Simulation summary

We ran r2SCAN with HSE06 band edges on Cr on Si's site in BaSi4O9 in P321 (site 6g at 0.15 0.66 0.41) and found that its unpaired electron number in the q = +2 state is 0.00, its unpaired electron number in the q = +1 state is 1, its unpaired electron number in the q = 0 state is 2, its unpaired electron number in the q = -1 state is 3 and its unpaired electron number in the q = -2 state is 4.
We ran r2SCAN with HSE06 band edges on a sulfur atom occupying a chlorine lattice site in Cl2O2U in Pnma, #62 and found that its unpaired electron number in the q = +3 state is 0.00, its unpaired electron number in the q = +1 state is 0.00, its unpaired electron number in the q = 0 state is 1 and its unpaired electron number in the q = -1 state is 0.00.
When the hydrogen self-interstitial in CaHAsO4·H2O in Pbcn, #60 is calculated with r2SCAN+rVV10 with HSE06 band edges, the unpaired electron number in the q = +1 state is 0.00, the unpaired electron number in the q = 0 state is 1 and the unpaired electron number in the q = -1 state is 0.00.
We ran r2SCAN+rVV10 with HSE06 band edges on a vacant germanium site in GeRb2S3 in C2/m, #12 and found that its unpaired electron number in the q = +2 state is 0.00, its unpaired electron number in the q = +1 state is 1, its unpaired electron number in the q = 0 state is 0.00 and its unpaired electron number in the q = -2 state is 0.00.
When a nitrogen atom occupying an oxygen lattice site in CrVO4-type InO4V (site 8g at 0.24 0.98 0.25) is calculated with r2SCAN with HSE06 band edges, the unpaired electron number in the q = +1 state is 2, the unpaired electron number in the q = 0 state is 1 and the unpaired electron number in the q = -1 state is 0.00.
When a vacant oxygen site in cotunnite HfO2 (site 4c at 0.48 0.25 0.84) is calculated with r2SCAN with HSE06 band edges (remark: further charges may be stable), the unpaired electron number in the q = +2 state is 0.00, the unpaired electron number in the q = +1 state is 1 and the unpaired electron number in the q = 0 state is 0.00.
We ran r2SCAN with HSE06 band edges on an indium antisite on the yttrium site in In3S6Y in P2_1/m, #11 and found that its unpaired electron number in the q = +2 state is 0.00, its unpaired electron number in the q = 0 state is 0.00, its unpaired electron number in the q = -1 state is 1 and its unpaired electron number in the q = -2 state is 0.00.
We ran r2SCAN with HSE06 band edges on a nitrogen atom occupying an oxygen lattice site in CaGeO3 perovskite in Pnma, #62 (site 8d at 0.21 0.54 0.71) and found that its unpaired electron number in the q = +1 state is 2, its unpaired electron number in the q = 0 state is 1 and its unpaired electron number in the q = -1 state is 0.00.
When a vacant sulfur site in Mg3S2Se in Immm, #71 is calculated with r2SCAN with HSE06 band edges (remark: further charges may be stable), the unpaired electron number in the q = +2 state is 0.00, the unpaired electron number in the q = +1 state is 1 and the unpaired electron number in the q = 0 state is 0.00.
We ran r2SCAN with HSE06 band edges on an aluminum atom occupying a germanium lattice site in orthoenstatite-type GeMgO3 (site 8c at 0.19 0.03 0.84) and found that its unpaired electron number in the q = 0 state is 1 and its unpaired electron number in the q = -1 state is 0.00.
We ran r2SCAN with HSE06 band edges on a titanium antisite on the magnesium site in ilmenite MgO3Ti (remark: further charges may be stable) and found that its unpaired electron number in the q = +2 state is 0.00, its unpaired electron number in the q = +1 state is 1, its unpaired electron number in the q = 0 state is 2 and its unpaired electron number in the q = -1 state is 3.
When Mg vacancy in Rb2Mg5As4 in Cmcm (site 4c at 0 0.01 0.25) is calculated with r2SCAN+rVV10 with HSE06 band edges, the unpaired electron number in the q = 0 state is 0.00, the unpaired electron number in the q = -1 state is 1 and the unpaired electron number in the q = -2 state is 0.00.